compound; case; theory; result
gaseous Zr(OMe)4(NHMe2); name: (dimethylamine)tetramethoxozirconium; ωB97M-V//ωB97X-D3(BJ); "O 2p contribution to the hole orbital after ionisation without geometry relaxation 79 %; H 1s contribution to the hole orbital after ionisation without geometry relaxation 14 %; C 2p contribution to the hole orbital after ionisation without geometry relaxation 5 %; RMS radius of the orbital vacated by vertical ionization 2.3 Å"
gaseous Y(OH)(OiPr)2; name: hydroxodiisopropoxoyttrium; ωB97M-V//ωB97X-D3(BJ); "O 2p contribution to the hole orbital after ionisation without geometry relaxation 70 %; C 2p contribution to the hole orbital after ionisation without geometry relaxation 14 %; H 1s contribution to the hole orbital after ionisation without geometry relaxation 10 %; RMS radius of the orbital vacated by vertical ionization 1.8 Å"